Simulation summary

With PET-OMat-S (machine-learned potential), we obtain for Mn₃CdN (No. 221) (remark: not the ground state) a longitudinal speed of sound in a polycrystal of 4.497 km/s, a transverse speed of sound in a polycrystal of 2.029 km/s and an elastic Debye temperature of 290.1 K.
With DFT-LDA, we obtain for Y₂SiSe (No. 123) a volume of 23 Å³/atom.
Calculations on Sr₂CaNi₃Si₆ (No. 12) with DFT-LDA yield a formation energy of -0.6 eV/atom.
With PET-OMat-S (machine-learned potential), we obtain for Y₄PdZn₂Al (No. 166) a shear modulus (Hill average) of 28.79 GPa, a Young's modulus (Hill average) of 75.51 GPa, an elastic constant C11 of 110.7 GPa, an elastic constant C12 of 51.16 GPa, an elastic constant C13 of 38.19 GPa and an elastic constant C33 of 124.9 GPa.